Calculated properties

r2SCAN-D4//ωB97X-D3(BJ) gives gaseous C2H5I (name: iodoethane) (remark: this method's mean absolute error is over its lab check's limit) a vertical ionization energy of 9.18 eV.

r2SCAN+rVV10 gives a bilayer of α-In2Se3 (fourfold side down) on α-In2Se3 (fourfold side up) with its upper layer shifted 5/12 of the cell's long diagonal from AcBbA AcCbA stacking (sites lettered from the bottom, anions in capitals, AcBbA BaAcB is at 1/3) (remark: not checked against measurements) an energy relative to AcBbA BaAcB stacking of 9.24 meV per unit cell and an interlayer spacing between the facing atomic planes of 3.213 Å.

r2SCAN+rVV10 predicts that Mo3 adsorbed on NH2-terminated α-cristobalite SiO2(101) with 4.9 groups per nm² (most stable configuration found, no reaction with the surface) (remark: this method missed its lab check; may include a change of the surface itself; rests on an intact structure that is metastable against reacting with the surface; the program warned about an electronic state; the surface is metastable, as it has a lower form) has a binding energy per atom against isolated adatoms (positive if bound) of 1.60 eV, an energy to detach one atom as an isolated adatom of 1.95 eV, an energy per atom relative to the bulk metal of 3.86 eV and a binding energy per atom against free atoms (positive if bound) of 2.13 eV.

harmonic transition-state theory on rev-vdW-DF2 gives the reaction (Cp)* + O* → cyclo[CCHCHCHCH]* + OH* on Ru(0001) (remark: this method missed its lab check on barriers) a log10 of the forward rate constant in s⁻¹ (200 °C, per site at unit coverages) of -4.4, a log10 of the forward rate constant in s⁻¹ (300 °C, per site at unit coverages) of -1.4, a log10 of the forward rate constant in s⁻¹ (400 °C, per site at unit coverages) of 0.8 and a log10 of the backward rate constant in s⁻¹ (300 °C, per site at unit coverages) of 7.4.

LDA predicts that anatase TiO2 with 1 Ti replaced by Hf in a supercell of 16 formula units (stress-free, space group P-4m2, the ideal anatase cell's axes a ≤ b, single domain at 0 K and fixed strain) (remark: the same calculation in r2SCAN+rVV10 missed its lab check) has a mean static permittivity of 46.0, a static permittivity along a of 55.9, a static permittivity along b of 55.9 and a static permittivity along c of 26.1.

HSE06 predicts that a S substitutional on O (S_O) in baddeleyite-type hafnium oxide (O sublattice position coordinated by 3 Hf atoms, mean separation 2.08 Å, total spin magnetization 0 μB (charge state +8), 1 μB (charge state +7)) (remark: it has rearranged away from the named sites; the same atoms are lower as another defect; one charge is never the lowest (negative U); an unsure charge correction; such values missed their lab check) has a relaxation energy (charge +8, from the geometry of charge +7) of 3.02 eV and a relaxation energy (charge +7, from the geometry of charge +8) of 2.69 eV.

r2SCAN+rVV10//rev-vdW-DF2 predicts that the reaction Al(C2H5)2I* → Al(C2H5)2* + I* on Al/Sc-terminated Al3Sc(111) (remark: the same calculation in rev-vdW-DF2 missed its lab check; no saddle, as the path falls straight to the products) has an energy of the proposed path's top relative to the gas-phase reactant of -2.00 eV.

GGA-PBEsol gives perovskite-type SrTiO3 in which barium replaces 1 of the strontium atoms in 4 formula units (film orientation: (110), biaxial strain: +2%, SG: Pm, axes: pseudocubic, a ≤ b) (remark: not checked against measurements; for one orientation of the dopants; omits the quantum motion that keeps real SrTiO3 non-polar; includes local shifts around the defects) a mean polar displacement of Ti along a of 0.081 Å, a mean polar displacement of Ti along b of 0.081 Å and a mean polar displacement of Ti along c of 0.131 Å.

r²SCAN predicts that a Ga atom (bonded to 5 O; 3.70 Å from the defect) at an O vacancy holding one H (charge +1; as H on metal; the missing O was bonded to 2 Ga and 1 Zn; nearest metals Ga at 1.8 Å, Ga at 2.0 Å, Zn at 2.7 Å, Zn at 2.9 Å and Zn at 3.2 Å) in a-InGaZnO4 model prepared by cooling at 3 K/ps (remark: such values missed their lab check; a learned potential made the glass) has a quadrupole coupling C_Q of ⁷¹Ga of 17.9 MHz and a field-gradient asymmetry η of 0.81.

r²SCAN predicts that Sc on Hf's site in HfZrO4 (Pc) (polar orthorhombic phase, Hf and Zr in alternate (001) planes, charge -1) has a Bader charge of O (mean over 2 atoms 2.1 Å from the defect's centre) of -1.33 e, a Bader charge of O (mean over 3 atoms 2.2 Å from the defect's centre) of -1.33 e, a Bader charge of O (mean over 2 atoms 2.3 Å from the defect's centre) of -1.33 e, a Bader charge of O (one atom 3.3 Å from the defect's centre) of -1.32 e, a Bader charge of Zr (mean over 3 atoms 3.4 Å from the defect's centre) of 2.66 e and a Bader charge of Zr (one atom 3.5 Å from the defect's centre) of 2.67 e.

r2SCAN molecular dynamics predicts that one impact of a neutral 30 eV Ar atom on graphite(0001) surface (incidence along the surface normal, impact parameters of 0.70 Å and 0.72 Å with respect to two first-layer C atoms, surface temperature 0 K, depth counted downward from the top host atom) (remark: one trajectory, not a mean) has a depth of the projectile (at 1.1 fs) of -3.32 Å, a depth of the projectile (at 6.5 fs) of -2.67 Å, a depth of the projectile (at 12 fs) of -2.02 Å, a depth of the projectile (at 18.1 fs) of -1.39 Å, a depth of the projectile (at 21.2 fs) of -1.14 Å and a depth of the projectile (at 38.4 fs) of -0.73 Å.

r2SCAN+rVV10 predicts that ZrO2 in the polar orthorhombic Pca2_1 structure with Al replacing 3.12% and Sc replacing 3.12% of the cations, charge-balanced by vacancies on 1.56% of the O sites (no applied stress, random alloy modelled by one Zr30AlScO63 SQS, single-domain, axis convention: 1 the longest axis, 3 parallel to P on the fluorite-referenced branch) (remark: not checked against measurements) has a piezoelectric constant d33 of -3.0 pm/V, a piezoelectric constant d31 of -4.2 pm/V, a piezoelectric constant d32 of -2.6 pm/V, a piezoelectric constant d15 of -6.4 pm/V, a piezoelectric constant d24 of 12.3 pm/V and a piezoelectric constant d33,f of a clamped film (along c) of -4.90 pm/V.

ωB97M-V/SMD//B3LYP-D4 predicts that the second transition state in the aqueous oxidation of the Si-H bond of Si(GeH3)3-H (a cluster model of SiGe) by H2O2 (3 further explicit waters, etchant at 1 mol/L, multistep oxidation; at this point: H-O forms, Si-H breaks and O-O breaks) has a Si-H Wiberg bond order (bond to the leaving group) of 0.70, an intrinsic atomic orbital charge on the central Si of 0.45 e and an intrinsic atomic orbital charge on the leaving H of -0.11 e.

transition-state theory on CCSD(T)//PBE0-D3(BJ) predicts that the gas-phase reaction AsH2(NEt2) → AsH2(NHEt) + C2H4 (remark: not checked against measurements) has a log10 of the high-pressure rate constant in s⁻¹ (200 °C) of -16.6, a log10 of the high-pressure rate constant in s⁻¹ (300 °C) of -11.3 and a log10 of the high-pressure rate constant in s⁻¹ (400 °C) of -7.6.

r2SCAN on r2SCAN+rVV10 geometries predicts that a C atom (in C2H6N; bonded to 3 H and N; one of 2 alike) of reacted Mo(NtBu)2(NMe2)2 (split into C10H24MoN3 (on Mo) and C2H6N (on Mo)) on bare Mo(110) surface (adsorption density 0.65 nm⁻²) (remark: other products may be lower) has a Bader charge of C (ground state) of 0.36 e, a Bader charge of C (with the core hole, counting its charge) of -0.78 e and an adsorbate's gain of Bader electrons with the core hole (which overstates the charge transfer) of 0.57.

LDA gives Gd-doped polar orthorhombic ZrO2 (Pca2₁) with Gd on 6.25% of cation sites and charge-compensating vacancies on 1.56% of O sites ((001) film, in-plane biaxial strain +2%, a single quasi-random Zr30Gd2O63 configuration, best (lowest) unconstrained path found for reversing P in 32 f.u.) (remark: not checked against measurements; the path passes a structure below both polar states) a switching barrier of 13.3 meV per formula unit.

a collision-limit estimate on r2SCAN-D4//PBE0-D3(BJ) gives the gas-phase reaction [Ga(NMe2)]2 → 2 Ga(NMe2) (remark: not checked against measurements) a log10 of an upper bound on the high-pressure rate constant in s⁻¹ (200 °C) of 8.8, a log10 of an upper bound on the high-pressure rate constant in s⁻¹ (300 °C) of 10.5 and a log10 of an upper bound on the high-pressure rate constant in s⁻¹ (400 °C) of 11.6.

LDA predicts that wurtzite GaN with Y on 4.17% of the cation sites (stress-free, one quasi-random Ga46Y2N48 cell, single domain) (remark: the same calculation in r2SCAN+rVV10 missed its lab check) has a piezoelectric constant d33 of 3.6 pm/V, a piezoelectric constant d31 of -1.8 pm/V, a piezoelectric constant d15 of -3.8 pm/V and a piezoelectric constant d33,f of a clamped film (along c) of 2.54 pm/V.

RPBE//rev-vdW-DF2 predicts that the reaction SiH3CH3* → SiH2CH3* + H* on Co/Si-terminated CoSi(100) (remark: it probably has a faster way to split) has an activation barrier from the adsorbed reactant of 0.22 eV and an energy of the transition state relative to the gas-phase reactant of -0.30 eV.

HSE06 on r2SCAN geometries predicts that an In atom (bonded to 5 O at 2.08 to 2.21 Å) (the highest in coupling of 3 such) in amorphous In2O3 (defect-free, melt-quenched sample 1) (remark: such values missed their lab check, which had only other elements; a learned potential made the glass) has a quadrupole coupling C_Q of ¹¹⁵In of 192 MHz.

B2GP-PLYP-D3(BJ)//ωB97X-D3(BJ) predicts that neutral loss of OH on electron ionization of gaseous Os(OH)3 (products: Os(OH)2⁺ + OH + 2 e⁻) (remark: not checked against measurements; includes a large, rough spin-orbit shift; a ground state's spin is unsure) has a thermochemical threshold energy at 0 K of 11.46 eV.

r2SCAN+rVV10 gives the reaction C=C + H2O → C(OH)-CH of one molecule with one C=C bond in hydrogenated amorphous carbon with 36 atomic percent hydrogen (simulated as C96H54) (at one 1.34 Å bond picked as typical, with the attacked C bonded to 1 H and 2 C, and the double bond's other C to 3 C at angles of 117° and 126° to the bond) (remark: not checked against measurements; the glass is a bond-switching model) an energy of the molecule beside the bond before it reacts (relative to the free gas and the empty glass) of 0.26 eV.

GGA-PBEsol gives a Co cluster with 2 atoms on θ-TaN(0001), the next N sites being fully occupied by NH (most stable structure that is 3D or stands on the surface) (remark: an idealized termination) a shortest Co-Co distance within the cluster of 2.08 Å, a shortest distance to a surface N atom of 1.95 Å, a net Bader charge on the cluster of 0.35 e, a net Hirshfeld spin moment on the cluster of 4.4 μB and an adhesion energy against the free cluster frozen in this shape (positive if bound) of 3.24 eV.

r2SCAN+rVV10//rev-vdW-DF2 gives the reaction Al(acac)(CH3)2* → Al(acac)(CH3)* + CH3* on Rh(211) (acac: acetylacetonate) (remark: the same calculation in rev-vdW-DF2 missed its lab check; an earlier saddle may be higher; the slab's lower magnetic state isn't used) an activation barrier from the adsorbed reactant of 0.02 eV and an energy of the transition state relative to the gas-phase reactant of -2.82 eV.

RPBE on rescaled rev-vdW-DF2 geometries gives Sc-terminated ScSi(010) with one Si atom 5.4 Å below the surface replaced by Zn (axes c < a < b) (remark: the same calculation in rev-vdW-DF2 missed its lab check on pure metals; run without spin, though it may be magnetic) a substitution energy (Zn taken from solid Zn, Si returned to solid Si) of 1.00 eV.

transition-state theory on optB88-vdW//r2SCAN+rVV10 gives the reaction O-[C4H12NSi]* + MoO2Cl2 → O-MoOCl2(O[C4H12NSi])* at a full inhibitor layer of bis(dimethylamino)dimethylsilane (bound by SiMe2(NMe2)2 + H* → SiC4H12N* + C2H7N; 2.3 per nm²), less one molecule per cell, on hydroxylated monoclinic ZrO2(-111), with 4.5 bridging OH per nm² (1.33 nm² cell, gas at 10 Pa) (remark: not checked against measurements; other bonds change too; the product can fall back, so it assumes a further step that takes 1 s; with estimated vibrations) a log10 of the net rate per site in s⁻¹, ignoring competing reactions (250 °C) of -18.3, a log10 of the net rate per site in s⁻¹, ignoring competing reactions (400 °C) of -14.2 and a log10 of the net rate per site in s⁻¹, ignoring competing reactions (550 °C) of -11.7.

dielectric-dependent range-separated hybrid r2SCAN predicts that substitutional defect Ge_W in an unsupported 2H-WSe2 sheet one monolayer thick has a highest stable charge of 1 e and a lowest stable charge of -2 e.

r2SCAN ΔSCF predicts that a Zn atom (neighbours O at 1.86, 1.87 and 1.92 Å; nearest metal Zn at 2.96 Å; 2.77 Å from the defect) at interstitial H (charge +1; as a hydroxyl; nearest metals Zn at 2.4 Å, Ga at 2.5 Å, Zn at 2.6 Å, Zn at 2.8 Å and Zn at 2.9 Å) in amorphous oxide with a metal composition of In:Ga:Zn = 1:3:6 (remark: not checked against measurements; a learned potential made the glass; without the cell's charged background, about 0.2 eV higher per unit of positive charge) has a core-level Zn 2p binding-energy shift (relative to its element's mean in the defect-free film) of 0.49 eV.

r2SCAN+rVV10//rev-vdW-DF2 gives adsorbed MoO2Cl2 on tetragonal MoSi2(112) (Si termination, 8.1 Cl/nm² preadsorbed) (surface cell area 1.24 nm²) (remark: the same calculation in rev-vdW-DF2 missed its lab check on clean surfaces; the surface itself rearranges; the layer rearranges into a higher form than its reference, and a lower one may exist; it may split as it lands; an adsorbed state may be short-lived; the layer has a lower arrangement that the search missed; may include a further rebuilding of the surface) a change in adsorption energy from the clean surface (positive if weaker) of 1.85 eV.

PBEsol on rescaled r2SCAN geometries (VASP) predicts that boron replacing indium at the intrinsic stacking fault on the (111) plane in indium phosphide (F-43m, #216) (net charge 0 e) (remark: not checked against measurements) has a segregation energy (on the site nearest the fault plane, negative if bound) of 0.026 eV and a segregation energy (on the lowest site near the fault, negative if bound) of -0.020 eV.

ωB97X-D3(BJ) gives gaseous PbOF⁻ (singlet, anion of: fluorooxolead) a Pb-O distance of 1.945 Å, a Pb-F distance of 2.174 Å and a F-Pb-O angle of 103 degrees.

r2SCAN+rVV10 gives the etch step (*C)3SiH + HCl(g) → (*C)3SiCl + H2(g) (HCl replacing H) on H/4H-SiC(0001) at a coverage of one H on every surface Si site (0.98 nm² surface cell) (remark: on the hexagonally stacked one of this polytype's two terraces) a zero-point correction to the activation barrier (from the adsorbed state) of -0.02 eV, a zero-point correction to the transition-state energy (relative to the separated reactants) of -0.01 eV, a zero-point correction to the adsorption energy before reaction of 0.01 eV and a zero-point correction to the reaction energy (from the separated reactants to the separated products) of -0.10 eV.